DFT results

Crystal	System	Method	Remark	Initial-state contribution to the O 1s binding energy shift from the average over O atoms in the defect-free film [eV]	Initial-state contribution to the O 1s binding energy shift, referenced to the same atom with no defect present [eV]
a-InGaZnO<sub>4</sub> model prepared by cooling at 270 K/ps	O atom (bonded to 1 In, 1 Ga and 1 Zn; 3.69 Å from the defect) at interstitial H (charge -1; as a hydroxyl; nearest metals Ga at 2.5 Å, Ga at 2.6 Å, Zn at 2.6 Å, In at 2.7 Å and Ga at 2.8 Å)	r2SCAN	not checked against measurements; a learned potential made the glass; it may ionize in a larger cell; metals trap two of the electrons, and in HSE06 such forms are almost never as stable as charge +1; includes a lasting rearrangement of the glass; without the cell's charged background, about 0.2 eV higher per unit of positive charge; with the core hole its sign may differ	-0.20	0.46